{"compound": "Sc2Pd2CuAu", "space_group": "Amm2", "method": "r²SCAN", "DOS within ~0.2 eV of EF [states/eV per atom]": 0.562}
{"compound": "Na2CdSnSe2S2", "space_group": "C2", "method": "MACE-MPA-0 (machine-learned potential)", "transverse elastic wave velocity in the polycrystal [km s⁻¹]": 1.521, "elastic Debye temperature θD [K]": 165.0}